When La2Pd3Ge (space group Fmmm, orthorhombic) is calculated with r2SCAN, the per-atom electron population of the occupied Ge(4s) states is 1.4, the occupied Ge 4s band center relative to the Fermi level is -8.64 eV, the per-atom electron population of the occupied Ge(4p) states is 2.8 and the occupied Ge 4p band center relative to the Fermi level is -2.48 eV.

We ran r2SCAN on La3Ag2In7 (space group R-3m, rhombohedral) and found that its per-atom electron population of the occupied La(5d) states is 2.2, its occupied La 5d band center relative to the Fermi level is -1.69 eV, its per-atom electron population of the occupied La(4f) states is 0.1, its occupied La 4f band center relative to the Fermi level is -1.21 eV, its per-atom electron population of the occupied Ag(4d) states is 9.7 and its occupied Ag 4d band center relative to the Fermi level is -5.30 eV.

We ran r2SCAN on Ti2Mn3Sb2 (space group R3m, rhombohedral) and found that its per-atom electron population of the occupied Ti(3d) states is 3.0, its occupied Ti 3d band center relative to the Fermi level is -1.53 eV, its per-atom electron population of the occupied Mn(3d) states is 5.8, its occupied Mn 3d band center relative to the Fermi level is -2.57 eV, its per-atom electron population of the occupied Sb(5s) states is 1.6 and its occupied Sb 5s band center relative to the Fermi level is -10.69 eV.

When Sc6PdZn5 (space group Cmmm, orthorhombic) is calculated with r2SCAN, the per-atom electron population of the occupied Sc(3d) states is 2.1, the occupied Sc 3d band center relative to the Fermi level is -1.70 eV, the per-atom electron population of the occupied Pd(4d) states is 9.3, the occupied Pd 4d band center relative to the Fermi level is -3.64 eV, the per-atom electron population of the occupied Zn(3d) states is 9.9 and the occupied Zn 3d band center relative to the Fermi level is -7.28 eV.

When Cu3Zn (space group P63/mmc, hexagonal) is calculated with r2SCAN, the per-atom electron population of the occupied Cu(3d) states is 9.8, the occupied Cu 3d band center relative to the Fermi level is -3.19 eV, the per-atom electron population of the occupied Zn(3d) states is 10 and the occupied Zn 3d band center relative to the Fermi level is -7.66 eV.

We ran r²SCAN+rVV10 on Fr2CuI4 (space group P21/m) and found that its per-atom electron population of the occupied Cu(3d) states is 9.7, its VBM-referenced center of mass of the occupied Cu 3d partial DOS is -1.81 eV, its per-atom electron population of the occupied I(5p) states is 5.5 and its VBM-referenced center of mass of the occupied I 5p partial DOS is -1.58 eV.

We ran r2SCAN on CsCrP2S7 (space group C2, monoclinic) and found that its per-atom electron population of the occupied Cs(5p) states is 6.0, its VBM-referenced center of mass of the occupied Cs 5p partial DOS is -7.49 eV, its per-atom electron population of the occupied Cr(3d) states is 4.7, its VBM-referenced center of mass of the occupied Cr 3d partial DOS is -1.75 eV, its per-atom electron population of the occupied P(3p) states is 2.8 and its per-atom electron population of the occupied S(3p) states is 4.6.

When C24H38Br2NiO2P2 (space group P-1, triclinic) is calculated with r²SCAN+rVV10, the per-atom electron population of the occupied Ni(3d) states is 8.8, the VBM-referenced center of mass of the occupied Ni 3d partial DOS is -0.96 eV, the per-atom electron population of the occupied H(1s) states is 0.7, the VBM-referenced center of mass of the occupied H 1s partial DOS is -5.42 eV, the per-atom electron population of the occupied C(2p) states is 3.0 and the VBM-referenced center of mass of the occupied C 2p partial DOS is -5.10 eV.

We ran r2SCAN on Fe3PdAs4 (space group Pm, monoclinic) and found that its per-atom electron population of the occupied As(4p) states is 3.6 and its occupied As 4p band center relative to the Fermi level is -4.39 eV.

We ran r2SCAN on TiNi12Si3 (space group P4/mmm, tetragonal) and found that its per-atom electron population of the occupied Ti(3d) states is 3.0, its occupied Ti 3d band center relative to the Fermi level is -2.86 eV, its per-atom electron population of the occupied Ni(3d) states is 8.9, its occupied Ni 3d band center relative to the Fermi level is -2.17 eV, its per-atom electron population of the occupied Si(3p) states is 3.0 and its occupied Si 3p band center relative to the Fermi level is -5.11 eV.

We ran r2SCAN on Pt5SiSb (space group P4/mmm, tetragonal) and found that its per-atom electron population of the occupied Sb(5p) states is 3.1 and its occupied Sb 5p band center relative to the Fermi level is -5.72 eV.

We ran r2SCAN on Hf2Ti4In3N3 (space group C2/c, monoclinic) and found that its per-atom electron population of the occupied In(5p) states is 2.3, its occupied In 5p band center relative to the Fermi level is -3.31 eV, its per-atom electron population of the occupied N(2p) states is 4.1 and its occupied N 2p band center relative to the Fermi level is -5.74 eV.